Compound  System  Functional  Remark  Result
Si0.5Ge0.5(100) p(2×2) buckled-dimer surface with 13.1 O atoms nm⁻² adsorbed on the initially clean surface  removal of one surface atom as Si(g), 1.23 nm² slab cell  RPBE//r²SCAN+rVV10  not checked against measurements; a rebuilt layer, which a real surface needn't reach; an upper bound; one random arrangement of the alloy  ΔE_removal at the most favorable site found, with any ligands drawn from the surface 5.80 eV
amorphous indium zinc oxide with an atomic In:Zn ratio of 2:1  In atom (with a share of the trapped electrons; neighbours O at 2.14, 2.18, 2.21 and 2.33 Å; nearest metal In at 2.94 Å; 1.91 Å from the defect) at an O vacancy (charge 0; the missing O was bonded to 2 In and 1 Zn; nearest metals In at 1.5 Å, In at 1.9 Å, Zn at 2.1 Å, Zn at 3.6 Å and In at 3.6 Å)  r²SCAN ΔSCF  not checked against measurements; a learned potential made the glass; includes a lasting rearrangement of the glass  core-electron binding energy shift ΔCEBE of In 3d from the In mean in the defect-free film -0.47 eV
intermediate of the gas-phase ligand exchange CoCp2 + Al(CH3)3 → Co(CH3)Cp + Al(CH3)2Cp  doublet, with both the old and the new bonds  ωB97X-D3(BJ)  -  cobalt–carbon distance for the bond that the reaction cleaves 2.21 Å; MBO of the Co–C bond that breaks in the reaction 0.97; aluminum–carbon distance for the bond that the reaction cleaves 2.13 Å; MBO of the Al–C bond that breaks in the reaction 0.53; Co–C separation for the bond created by the reaction 2.05 Å; Co-C Mayer bond order (bond formed by the reaction) 0.67
scission of surface-bound CHCC into surface-bound CH and C2 on the Si/Ti termination of Ti5Si3(0001)  -  harmonic transition-state theory on RPBE//rev-vdW-DF2  the program warned about an electronic state  log10 kf(200 °C) in s⁻¹ -2.2; log10 kf(300 °C) in s⁻¹ 0.5; log10 kf(400 °C) in s⁻¹ 2.4
transition state for the gas-phase ligand-exchange reaction WOCl4 + GeH4 → WH(O)Cl3 + GeH3Cl  singlet pathway  ωB97X-D3(BJ)  -  r(W–Cl) for the bond being broken 2.57 Å; W–Cl Mayer BO (bond being broken) 0.55; r(Ge–H) for the bond being broken 1.78 Å; Ge–H Mayer BO (bond being broken) 0.35; bond-forming W···H distance 1.79 Å; Mayer's bond order for the nascent tungsten-hydrogen bond 0.52
Ti(CH3CH(CH3)O)4 adsorbed on Si/Ti-terminated C54-TiSi2(131) (axes a < b < c)  -  r²SCAN+rVV10//rev-vdW-DF2  the same calculation in rev-vdW-DF2 missed its lab check on binding energies  harmonic ΔG_ads at 200 °C, 10 Pa -2.26 eV; harmonic ΔG_ads at 300 °C, 10 Pa -1.90 eV; harmonic ΔG_ads at 400 °C, 10 Pa -1.55 eV
(101) surface of α-cristobalite SiO2 with a single-silanol density of 4.9 nm⁻²  Si atom (in C6H18ClInSbSi2; bonded to 3 C and Sb; one of 2 alike) of the adsorbed product of the step O-InCl2* + Sb(SiMe3)3 → O-InCl(Sb(SiMe3)2)* + SiMe3Cl (earlier: InCl3 monomer binds at O-H and loses Cl as HCl), at a coverage of 0.61/nm²  PBEsol ΔSCF on r²SCAN+rVV10 geometries  not checked against measurements; the product may have lower forms; less sure, as electrons probably drifted into a level that the hole pulls down  core-level Si 2p3/2 binding-energy shift (relative to Si bonded to 3 C and Sb in gaseous Sb(SiMe3)3) 0.34 eV
F-43m InAs containing 5.6×10²⁰ cm⁻³ of Sb_As defects (3.12% of As sites)  periodic dopant array, charge state q = 0, cell fixed to the undoped r2SCAN+rVV10 lattice, no SOC  LAK on r²SCAN geometries  not checked against measurements  doped-to-undoped conduction band velocity ratio at the filling level for one electron per dopant, corrected for supercell band folding 1; unfolded CB spectral weight at EF assuming 1 e⁻ per dopant 97 %; Sb character of the conduction band at the Fermi level corresponding to one electron per dopant 1.3 %; replaced-atom character of the undoped conduction band at the energy corresponding to a filling of one electron per dopant 1.2 %